Computed values

At the r2SCAN+rVV10 level, Cr(110) on Nb2O5(110) (B-type pentoxide structure) shows an interfacial distance of 1.03 angstrom.
At the r2SCAN+rVV10 with HSE06 band edges level, a film of VTc(110) on Sb2S3(101) (remark: this method failed a lab check: a barrier's change between two metals on one substrate) shows an Ec − EF at the interface of 1.01 eV and an EF − Ev at the interface of 0.78 eV.
At the r²SCAN level, a Sn contact to Cd2SeTe(001) shows a γ_int of 0.41 J/m².
According to r2SCAN+rVV10 with HSE06 band edges, a film of ZrW2(100) on NaMgAs(001) (remark: this method failed a lab check: a barrier's change between two metals on one substrate) has an Ec − EF at the interface of 0.13 eV and an EF − Ev at the interface of 1.63 eV.
At the r2SCAN with HSE06 band edges level, an YSi contact to Si(110), with H segregation (remark: this method failed its lab check) shows an Ec − EF at the interface of 0.55 eV and an EF − Ev at the interface of 0.57 eV.
At the r²SCAN level, a film of amorphous Lu2O3 on GaN (remark: a learned potential made the glass) shows a density of the dielectric of 9.266 g/cm^3 and an electronic dielectric constant of the gate insulator of 3.665.
According to r2SCAN+rVV10, Mo(110)/ZrSiO4(101) has an interfacial distance of 2.15 angstrom.
At the r2SCAN+rVV10 level, SnO(001) with a GaP(100) overlayer shows a work of separation (WoS) of 0.66 J/m², a shortest distance across the interface of 2.85 angstrom and an interface dipole Δ of 1.01 eV.
At the a dielectric-dependent hybrid + spin-orbit coupling level, the SrSnO3/BaHfxSn1−xO3 (x = 0.75) heterojunction, strained to SrSnO3 (001) shows a valence band lineup (SrSnO3 measured from BaHf0.75Sn0.25O3) of -0.136 eV, a calculated band gap of SrSnO3 of 4.281 eV and a calculated band gap of BaHf0.75Sn0.25O3 of 6.333 eV.
According to r2SCAN+rVV10, Cr(110) on MoC(10−10) (tungsten carbide structure) has an interfacial cleavage energy of 5.40 J/m², an adhesion energy Wad (capped at twice the metal's surface energy) of 5.40 J/m², an equilibrium wetting angle θeq of 44 ° and an interfacial distance of 1.56 angstrom.
At the r2SCAN+rVV10 with HSE06 band edges level, a film of NdMg2(100) on AlP(100) (remark: this method failed a lab check: a barrier's change between two metals on one substrate; 4f levels left out) shows an Ec − EF at the interface of 0.47 eV and an EF − Ev at the interface of 1.79 eV.
According to r²SCAN, Ir2Si on Si(110), with segregated Pt has a γ_int of -0.56 J/m².
At the r²SCAN level, Ni3Si on Si(001), with segregated Te shows a γ_int of 0.95 J/m².
According to r2SCAN+rVV10 with HSE06 band edges, a film of Ti5Al2C3(0001) on TiO2(112) [I41/amd] (remark: this method failed a lab check: a barrier's change between two metals on one substrate) has an Ec − EF at the interface of 0.17 eV and an EF − Ev at the interface of 3.42 eV.
According to HSE06 + spin-orbit coupling, the AlxGa1−xP (x = 0.9375)/GaP heterojunction, strained to GaP (001) has a conduction band lineup (GaP measured from Al0.9375Ga0.0625P) of 0.572 eV, a valence band lineup (Al0.9375Ga0.0625P measured from GaP) of -0.557 eV, a calculated band gap of Al0.9375Ga0.0625P of 2.203 eV and a calculated band gap of GaP of 2.218 eV.
According to r2SCAN+rVV10, Ta5Si3(110) with a PdAs2(110) overlayer has a work of separation (WoS) of 3.18 J/m², a shortest distance across the interface of 2.41 angstrom and a work function of PdAs2 minus that of Ta5Si3 of 0.73 eV.
At the r2SCAN+rVV10 level, Fe(110) with a cubic ZrO2(110) (distorted by relaxation) overlayer (remark: it rests on a soft mode; an idealized interface; this method failed its lab check) shows a static (relaxed-ion) inverse interfacial capacitance of 0.9 m²/F and an interface contribution to EOT (relaxed ions) of 0.3 angstrom.
According to r2SCAN+rVV10, Pd(111)/Mo-ended MoC(0001) has an interfacial cleavage energy of 4.81 J/m², an adhesion energy Wad (capped at twice the metal's surface energy) of 3.78 J/m², an equilibrium wetting angle θeq of 0 ° and an interfacial distance of 2.23 angstrom.
At the r2SCAN with HSE06 band edges level, TiSi2 on AlGaAs2(110) (remark: this method failed a lab check: a barrier's change between two contacts on one III–V crystal; this method failed a lab check: a barrier's change between two nitrides or other such compounds on Si or Ge) shows an Ec − EF at the interface of 0.84 eV and an EF − Ev at the interface of 0.90 eV.
At the r2SCAN+rVV10 level, Pb(001)/brookite-type TiO2(001) shows an interfacial distance of 2.39 angstrom.
According to r2SCAN+rVV10, Cmcm CrB(010) on Cmcm Sr3Sn2O7(100) has a shortest distance across the interface of 2.13 angstrom and an interface dipole Δ of 2.79 eV.
According to r²SCAN, a TiCu2Al contact to Si(110) has a γ_int of 0.95 J/m².
At the r2SCAN+rVV10 level, TiN(001)/SrF2(110) shows an interfacial distance of 2.38 angstrom.
At the r2SCAN with HSE06 band edges level, a largely disordered HfMg/amorphous HfO2 gate stack, interfacial oxygen 7 nm⁻² (remark: a learned potential made the glass; doubtful) shows an EF − Ev at the interface of 4.529 eV.
According to HSE06 + spin-orbit coupling, In0.1875Al0.8125Sb/In0.6875Ga0.3125Sb on InAs0.1875Sb0.8125(001) (remark: a layer has next to no gap) has a conduction band lineup (In0.6875Ga0.3125Sb measured from In0.1875Al0.8125Sb) of -0.785 eV, a valence band lineup (In0.1875Al0.8125Sb measured from In0.6875Ga0.3125Sb) of -0.252 eV, a calculated band gap of In0.1875Al0.8125Sb of 1.060 eV and a calculated band gap of In0.6875Ga0.3125Sb of 0.023 eV.
According to r2SCAN+rVV10, Fm-3m ZrB12(110) on Ia-3 Y2O3(110) (remark: this method failed a lab check: work of separation) has a work of separation (WoS) of 2.55 J/m².
According to r2SCAN with hybrid band edges, a film of amorphous ZrxGe1−xO2 (x = 0.6) on 3C-SiC (remark: a learned potential made the glass; this method failed its lab check) has a conduction band offset (barrier for electrons) of 1.628 eV and a valence band offset (barrier for holes) of 2.273 eV.
According to r²SCAN, a crystalline Re3Os/amorphous HfSiO4 gate stack (remark: a learned potential made the glass; this method failed its lab check) has a Φm,eff of 4.781 eV.
At the r2SCAN+rVV10 level, I4/mcm Zr2Ni(101) on I4/mcm Hf2Ge(101) shows a work of separation (WoS) of 4.35 J/m², a shortest distance across the interface of 2.56 angstrom and a work function of Zr2Ni minus that of Hf2Ge of 0.02 eV.
According to r2SCAN+rVV10 with HSE06 band edges, a MoTeS/WS2 van der Waals heterostructure (remark: this method failed a lab check: barrier for holes) has a valence band lineup (WS2 measured from MoTeS) of 0.370 eV.
At the r2SCAN+rVV10 level, ZnSnAs2(100)/ZnSnP2(100), coincidence cell 2 (remark: not checked against measurements) shows a valence band lineup (ZnSnAs2 measured from ZnSnP2) of 0.39 eV and a conduction band lineup (ZnSnAs2 measured from ZnSnP2) of -0.62 eV.
At the r2SCAN+rVV10 with HSE06 band edges level, Rh2S3(100)/ThOTe(001) shows a valence band lineup (Rh2S3 measured from ThOTe) of 0.22 eV and a conduction band lineup (Rh2S3 measured from ThOTe) of 0.82 eV.